Compound & Space group & Case & Functional & Remark & Result \\
\hline
Zr$_{12}$Tl$_{3}$Sn & Im$\bar{3}$m & - & DFT (r2SCAN) & - & bulk modulus K 102 GPa \\
calcite-type LuBO$_{3}$ & - & - & hybrid DFT (HSE06) & - & ε$_{s}$ 11.1 \\
Mn$_{3}$As & Cmcm & double counting: fixed, bands: r2scan, kelvin: 600 & r2SCAN+DMFT at 600 K with a fixed double counting, paramagnetic, with an assumed rate for phonons & - & ρ$_{DMFT}$(600 K) 188 μΩ·cm; DFT+DMFT thermopower S(600 K) 0.7 μV/K \\
Ca3Ga2O6 & I4/mmm & - & derived from HSE06, and from the Bethe-Salpeter equation (on r2SCAN's bands, from G0W0's gap), with any spin-orbit correction & - & spin-orbit-corrected transition energy of the lowest dipole-allowed exciton 4.42 eV \\
Zn$_{2}$SiTe$_{4}$ & I$\bar{4}$2m & - & hybrid DFT (HSE06) & - & calculated direct band gap 2.45 eV; calculated fundamental gap including spin–orbit effects 1.89 eV; theoretical density 5.14 g/cm³; signed distance to the hull of all other phases (positive above) 21 meV atom⁻¹ \\
enargite (Cu$_{3}$AsS$_{4}$) & - & (1 1 0)-oriented surface & DFT (r2SCAN) & - & valence band maximum below the vacuum level 4.98 eV \\
Ca$_{2}$Ni$_{3}$O$_{8}$ & C2/m & - & AMSET without the carriers' screening of phonons (r2SCAN's bands fitted to HSE06's, with spin-orbit coupling) & - & electron mobility at 600 K (AMSET) 3 cm2/V·s; peak n-type thermoelectric power factor S²σ at 600 K from AMSET 7.2 μW/(cm K²); AMSET thermopower at n = 10¹⁹ cm⁻³ and T = 600 K -529 μV/K; ZT at optimal n-type doping (T = 600 K, assumed κ$_{L}$) 0.38; electron drift mobility along the second-best axis at T = 600 K from AMSET 3 cm2/V·s; inverse electron lifetime due to polar phonons in the impurity-free crystal at 600 K 220.0 per ps \\
cubic thallium hexachloroplatinate & Fm$\bar{3}$m & - & r2SCAN+rVV10 & - & net magnetic moment μ 0.00 μB/atom \\
MgGa$_{2}$SiN$_{4}$ & I$\bar{4}$2m & - & DFT (r2SCAN) & - & highest directional κ$_{L}$ at 300 K (r2SCAN) 88.99 W/(m K) \\
AgAl$_{3}$As$_{2}$Te$_{2}$ & P$\bar{4}$m2 & - & DFT (r2SCAN) & - & κ$_{lat}$ along the a axis at 300 K from the phonon Boltzmann equation in r2SCAN 3.56 W/(m K); component of the lattice thermal conductivity tensor along b at 300 K (DFT-r2SCAN, BTE) 3.56 W/(m K); κ$_{ph}$ ∥ c (300 K, BTE, r2SCAN) 1.19 W/(m K); phonon mean free path at 50% cumulative lattice thermal conductivity at 300 K (BTE, r2SCAN) 14.7 nm; Tr(κ$_{L}$)/3 of the isotopically pure material at 300 K (BTE, r2SCAN functional) 2.79 W/(m K); four-phonon scattering fraction for heat-carrying modes at 300 K from the Boltzmann transport equation with r2SCAN 22.7 % \\
double perovskite strontium copper tellurate & - & - & hybrid DFT (HSE06) & - & κ-weighted median phonon MFP (HSE06, BTE, 300 K) 6.3 nm; four-phonon scattering fraction for heat-carrying phonons at 300 K (BTE, HSE06) 19.1 %; HSE06 isotope effect P = κ$_{pure}$/κ$_{nat}$ − 1 on the lattice thermal conductivity at 300 K 0.3 % \\
AcVO$_{4}$ & I4$_{1}$/amd & (1 0 0)-oriented surface & r2SCAN+rVV10 & - & valence band maximum below the vacuum level 6.97 eV \\
Ba$_{2}$InO$_{3}$Cl & P4/nmm & - & DFT (r2SCAN) & - & cell volume per atom 19.3 Å³ per atom \\
Y$_{2}$CuGaGe$_{2}$ & Imm2 & - & DFT (r2SCAN) & - & E$_{form}$ -0.77 eV per atom \\
Ca$_{2}$TiO$_{4}$ & Pbam & - & DFT (r2SCAN) & - & net magnetic moment μ 0.00 μB/atom \\
La$_{2}$Pd$_{6}$Sb & Fm$\bar{3}$m & - & DFT (r2SCAN) & - & theoretical density 9.32 g/cm³; signed distance to the hull of all other phases (positive above) 79 meV atom⁻¹; atomisation energy per atom 4.68 eV per atom; N(E$_{F}$) 0.64 per eV per atom \\
Lu2MnTiO6 & P21/c & - & r2SCAN+U & - & theoretical density 7.99 g/cm³; signed distance to the hull of all other phases (positive above) 16 meV atom⁻¹ \\
Hg$_{3}$BeTe$_{4}$ & I$\bar{4}$2m & temperature: 300 & DFT (r2SCAN) & - & largest principal value of the r2SCAN BTE lattice thermal conductivity tensor at 300 K 0.87 W/(m K); Tr(κ$_{L}$)/3 of the isotopically pure material at 300 K (BTE, r2SCAN functional) 0.84 W/(m K); four-phonon scattering fraction for heat-carrying modes at 300 K from the Boltzmann transport equation with r2SCAN 32.5 %; phonon mean free path at 50% cumulative lattice thermal conductivity at 300 K (BTE, r2SCAN) 108.5 nm; κ$_{lat}$ along the a axis at 300 K from the phonon Boltzmann equation in r2SCAN 0.87 W/(m K); component of the lattice thermal conductivity tensor along b at 300 K (DFT-r2SCAN, BTE) 0.87 W/(m K) \\
Zr$_{5}$Si$_{3}$B & P6$_{3}$/mcm & (10$\bar{1}$1)-oriented surface & DFT (r2SCAN) & - & surface energy σ 2.10 J/m^2 \\
MnCu$_{4}$Sn & F$\bar{4}$3m & - & phonons alone in PBEsol, with the spins held in order, at 300 K & - & electronic mean free path ℓ (300 K, phonon scattering only) 15.2 nm; phonon-limited electrical resistivity at 300 K 18.16 μΩ·cm \\
CuS2Br6 & P-1 & (011) surface & r2SCAN+rVV10 & - & vacuum work function 5.43 eV \\
Ca(N$_{3}$)$_{2}$ & Fddd & (0 0 1)-oriented surface & DFT (r2SCAN) & - & surface energy σ 0.33 J/m^2 \\
PrTc$_{4}$Si$_{2}$ & Cmmm & - & DFT (r2SCAN) & 4f levels left out & calculated bandgap 0.00 eV \\
ScPdZn & Cmcm & (001) surface & DFT (r2SCAN) & - & surface energy σ 1.48 J/m^2 \\
Cs$_{2}$AgZn(SCN)$_{5}$ & Pmn2$_{1}$ & - & r2SCAN+rVV10 & - & E$_{form}$ -0.22 eV per atom \\
BaSeO$_{4}$ & Pnma & - & HSE06+D3 & - & calculated bandgap 6.39 eV \\
GaSnS$_{3}$ & P$\bar{3}$1m & - & r2SCAN+rVV10 & - & theoretical density 4.20 g/cm³; signed distance to the hull of all other phases (positive above) 278 meV atom⁻¹; atomisation energy per atom 3.55 eV per atom \\
MoOF$_{3}$ & P2$_{1}$/c & carriers: electrons & HSE06 with spin-orbit coupling where it matters, at 300 K & without spin-orbit coupling & electron density-of-states effective mass (HSE06) 10.88 m₀ \\
Zr$_{3}$Zn$_{2}$O & P4$_{1}$32 & (2 1 0)-oriented surface & DFT (r2SCAN) & - & surface energy σ 1.76 J/m^2 \\
MgCrO4 & Cmcm & - & DFT (r2SCAN) & - & calculated bandgap 2.67 eV \\
In$_{6}$Se$_{7}$ & P2$_{1}$/m & - & r2SCAN+rVV10 & - & theoretical density 6.16 g/cm³; signed distance to the hull of all other phases (positive above) 16 meV atom⁻¹; atomisation energy per atom 3.32 eV per atom \\
YAlC & P4/nmm & NSP calculation & rev-vdW-DF2 & - & theoretical density 4.25 g/cm³; N(E$_{F}$) 0.25 per eV per atom \\